Computed values

DFT-PBEsol run on NbWTe4, free-standing 2D crystal finished: formation energy per atom = -0.24 eV per atom